At the r2SCAN level, monoclinic Li5O4Sb (space group No. 11) shows a formation energy of -1.9 eV atom⁻¹.
At the r2SCAN level, orthorhombic AlAuPr (space group No. 62) shows a Re εr at 633 nm wavelength of -3.6 and an ε2 at 633 nm of 18.
According to r2SCAN, K2SnS6O21 (space group P-3) has a convex hull distance ΔE_hull of 0.0 meV atom⁻¹, a cohesion energy of 4.26 eV atom⁻¹, a volumetric mass density of 2.63 g/cm^3 and a formation enthalpy with spin-orbit coupling of -1.517 eV atom⁻¹.
At the r2SCAN level, the 121Sb Mössbauer spectrum of tetragonal CrMn2NSb (space group No. 123) shows a Sb Mössbauer isomer shift with respect to InSb of 1.08 mm/s, an eQV_zz(Sb) of 0.87 mm/s, an electric field gradient (EFG) Vzz at antimony nuclei of -1.98 ×10²¹ V/m² and an EFG asymmetry (Sb) of 0.00.